hydrogenated amorphous silicon (a-Si:H) containing 10% hydrogen (H12Si108 supercell), reaction Si-H + CH3OH → Si-OCH3 + H2 of one molecule with one Si-H bond, mean over 3 typical bonds by r2SCAN on r2SCAN+rVV10 geometries (remark: the same calculation in r2SCAN+rVV10 missed its lab check on reaction energies; a learned potential made the glass; some cells of the glass have a lower form) => overall reaction energy from the separated molecule and glass to the reacted glass and gaseous by-product (negative if exothermic) 0.27 eV
Ti2CN (I41/amd), Cr on Ti's site, an ordered alloy by PBEsol on r2SCAN geometries (remark: not checked against measurements) => dissolution energy of Cr with elemental bulk Cr and Ti as reference states 2.62 eV
adsorbate-free rutile-type SnO2(110), ordered monolayer of the phosphonic acid C11H23O3P (R-PO(OH)2 → RPO3H* + H*, R = undec-10-enyl, H* on a surface anion), 2.33 molecules per nm², 1 per cell by rev-vdW-DF2 (remark: this kind of calculation missed its lab check; sensitive to the slab's thickness; protons moved, so the layer isn't quite the equation's product) => monolayer thickness d between the uppermost atoms of the uncoated substrate and of the molecules, neglecting H 8.0 Å
amorphous ternary oxide containing indium and zinc in a mole ratio of 5 to 1, 9 O atoms (those within 4 Å of the defect) at interstitial H (charge -1; as H on metal; nearest metals Zn at 1.7 Å, In at 2.0 Å, Zn at 2.5 Å, Zn at 3.2 Å and In at 3.3 Å) by r²SCAN (remark: not checked against measurements; a learned potential made the glass; usually not the lowest form at this charge; without the cell's charged background, about 0.2 eV higher per unit of positive charge) => initial-state contribution to the mean oxygen 1s binding-energy shift from the same atoms in the absence of the defect -0.08 eV
dissociation of adsorbed MoOI2 into adsorbed MoOI and I on Mo/Si-terminated tetragonal MoSi2(110) by rev-vdW-DF2 (remark: the saddle has no imaginary mode on a rigid slab) => stretched Mo-I bond length in the TS geometry (bond breaking) 3.60 Å, Q_ads^TS (Bader, net) -1.66 e, ZPE correction to Ea,fwd -0.01 eV
gaseous GaMe3(NHMe2), name: (dimethylamine)trimethylgallium by CCSD(T)//ωB97X-D3(BJ) (remark: not checked against measurements) => vertical ionization energy 8.82 eV, IP_ad 7.75 eV
substitutional Sn on an Ga site near the amorphous Al2O3/amorphous InGa3Zn2O8 interface, 1.1 Å into the amorphous InGa3Zn2O8 from interface 1, at a site bonded to 4 O by HISS (remark: one site in one model; shallow levels aren't counted) => stable charge state q for any EF in the a-InGa3Zn2O8 gap 1 e
elementary step MoF2* + * → MoF* + F* on Mo5Si3(110) with Si termination by optB88-vdW//rev-vdW-DF2 (remark: the same calculation in rev-vdW-DF2 missed its lab check; no saddle, as the path falls straight to the products) => maximum energy along the proposed reaction path, relative to the adsorbed reactant 0.05 eV
the aqueous oxidation of the Si-H bond of SiF3-H by H2O2 with NH3, 3 further explicit waters, etchant at 1 mol/L, its parts already together, multistep oxidation by ωB97M-V/SMD//B3LYP-D4 (remark: this method missed its lab check) => Gibbs free energy of the first intermediate (adduct) relative to the separated reactants at 25 °C -20.6 kJ/mol, ΔG(separated reactants → transition state 2) for forming the Si–O bond at 25 °C -9.6 kJ/mol, second-intermediate free energy referenced to the free reactants (adduct, 25 °C) -11.3 kJ/mol, Gibbs free energy change from the separated reactants to the product complex at 25 °C -485.4 kJ/mol
XeF2 adsorbed on the clean β-Si3N4(0001) surface, coverage 0.67 per nm², reacted: split into Xe (on Si) and 2 × F (on Si), 2 Xe-F bonds opened by r2SCAN+rVV10 (remark: not checked against measurements; the surface is metastable, as it has a lower form) => E_ads for reactive adsorption from the gas phase (negative if exothermic) -7.87 eV
amorphous phase of Ti45Si30O25, melt-quenched by PBEsol (remark: a learned potential made the glass) => D(EF) 0.58 states/(eV atom)
distorted cubic TaN(100) without adsorbates, N atom (bonded to H and 2 C, and to Ta of the surface) of intact adsorbed pyrrole, coverage 0.65 per nm² by RPBE ΔSCF on r2SCAN+rVV10 geometries (remark: not checked against measurements; the thin slab distorts; the surface is metastable, as it has a lower form; the slab is probably too thin, so it may be 0.4 eV off) => core-level N 1s binding-energy shift (relative to N bonded to H and 2 C in gaseous pyrrole, after adding the adsorbate-free surface's work function) -2.90 eV